We ran RPBE on a (10-10)-oriented surface of L11 CuNi (d_slab = 5.7 Å) and found that its average DOS within approximately ±0.2 eV of the Fermi level is 1.036 states/eV per atom, its spin polarisation in the vicinity of the Fermi level is -46.32 % and its maximum spin magnetic moment on a single atom is 0.605 Bohr magnetons.
We ran PBEsol on a (100)-oriented surface of Cu2As in P4/nmm (d_slab = 3.7 Å) and found that its average DOS within approximately ±0.2 eV of the Fermi level is 0.797 states/eV per atom.